Simulation summary

r²SCAN run on La3ZrN4 in P-1 finished: net magnetic moment μ = 0.0 Bohr magnetons per atom
r2SCAN+rVV10 run on orthorhombic Mo₂Sb₂Te in Pbcn, orthorhombic, no spin finished: crystal density = 9.12 g cm⁻³, cohesion energy = 3.89 eV atom⁻¹, electronic density of states at the Fermi level N(EF) = 0.052 per eV per atom
r²SCAN run on rhombohedral Mn-Cu-Ga compound Mn₂Cu₃Ga in R3̄m, rhombohedral, (112̄0) face finished: γ_surf = 1.7 J/m2
r²SCAN run on orthorhombic TiWN₂ (titanium tungsten nitride) in Imm2, orthorhombic finished: formation enthalpy = -1.2 eV atom⁻¹
GGA-PBEsol run on monoclinic FePd₃Si₂ (iron palladium silicide) in P2₁/m, monoclinic finished: bulk modulus = 198 GPa
r²SCAN run on tetragonal Tc₂ZnSi₃ (technetium zinc silicide) in P4/nmm, tetragonal finished: shear modulus G = 123 GPa, tensile modulus = 304 GPa
r2SCANh run on tetragonal MgBeSe₂ (magnesium beryllium selenide) in I4̄2d, tetragonal finished: computed min. direct gap = 3.79 eV, computed electronic band gap Eg with SOC included = 3.67 eV, crystal density = 3.72 g cm⁻³, energy above the convex hull of competing phases = 45 meV/atom
HSE run on rhombohedral BiCrO₃ (bismuth chromium oxide) in R3c, rhombohedral finished: average altermagnetic spin splitting (HSE06) = 0.051 eV
r²SCAN run on orthorhombic YInTiO₅ (yttrium indium titanium oxide) in Pnma, orthorhombic finished: formation enthalpy = -3.0 eV atom⁻¹
r²SCAN run on cubic Sc-Pt-Zn compound ScPtZn₂ in Fm3̄m, cubic, (331) face finished: workfunction = 3.7 eV
r2SCANh run on Na2WO4 in Fd-3m finished: computed min. direct gap = 6.67 eV, computed electronic band gap Eg with SOC included = 6.65 eV, crystal density = 5.23 g cm⁻³, energy above the convex hull of competing phases = -78 meV/atom
r2SCAN+U run on tetragonal Co₂K₂Li₂Na₂O₅ in P4₂/mnm, tetragonal finished: crystal density = 3.11 g cm⁻³